Within CCSD(T) with measured sublimation enthalpies, the reaction MoOF4(g) + 3/16 chd(g) → Mo(s) + 1/8 CF4(g) + CF2O(g) + 3/2 HF(g) (chd: 1,3-cyclohexadiene) is found to have a ΔHr at 298 K of 1.42 eV. the reaction Ni(iPr-amd)2(g) + Si2H6(g) → NiSi2(s) + 6 C2H2(g) + 4 HCN(g) + 12 H2(g) (iPr-amd: N,N'-diisopropylacetamidinate) was studied in ωB97M-V with measured sublimation enthalpies and rev-vdW-DF2's formation energy of the solid (remark: this method missed its lab check), where its ΔHr at 298 K equals 20.16 eV. Within ωB97M(2) with measured sublimation enthalpies and rev-vdW-DF2's formation energy of the solid, the reaction 3 Mo(N(CH3)2)4(g) + SiHCl3(g) → Mo3Si(s) + 12 CH3NCH2(g) + 5 H2(g) + 3 HCl(g) (remark: the same calculation in ωB97M-V missed its lab check) is found to have a ΔHr at 298 K of 7.93 eV. the reaction Ru(Me-amd)2(CO)2(g) + 1/3 O3(g) → Ru(s) + 2 CH3NC(CH3)NCH2(g) + 2 CO(g) + H2O(g) (Me-amd: N,N'-dimethylacetamidinate) was studied in CCSD(T) with measured sublimation enthalpies, where its ΔHr at 298 K equals 0.47 eV. Within CCSD(T) with measured sublimation enthalpies, the reaction Ir(Me-amd)(CO)2(g) + 1/2 O3(g) → Ir(s) + CH3NC(CH3)NCH2(g) + 2 CO(g) + 1/2 O2(g) + 1/2 H2O(g) (Me-amd: N,N'-dimethylacetamidinate) is found to have a ΔHr at 298 K of -0.03 eV. Within CCSD(T) with measured sublimation enthalpies and rev-vdW-DF2's formation energy of the solid, the reaction 1/2 [ScBr3]2(g) + 5/2 SiH3CH3(g) → ScSi(s) + 3/2 SiBr2(g) + 5/2 H2(g) + 5/2 CH4(g) is found to have a ΔHr at 298 K of 2.94 eV. the reaction MoCl4(g) + 10/3 SiH3N(CH3)2(g) → MoSi2(s) + 4/3 SiCl3N(CH3)2(g) + 2 CH3NCH2(g) + 6 H2(g) was studied in ωB97M(2) with measured sublimation enthalpies and rev-vdW-DF2's formation energy of the solid (remark: the same calculation in ωB97M-V missed its lab check), where its ΔHr at 298 K equals -2.95 eV. Within ωB97M(2) with measured sublimation enthalpies and rev-vdW-DF2's formation energy of the solid, the reaction Ni(tmeda)Cl2(g) + 2 [Al(CH3)2Cl]2(g) → NiAl(s) + 3 Al(CH3)Cl2(g) + tmeda(g) + 5 CH3(g) (tmeda: tetramethylethylenediamine) (remark: the same calculation in ωB97M-V missed its lab check) is found to have a ΔHr at 298 K of 9.67 eV.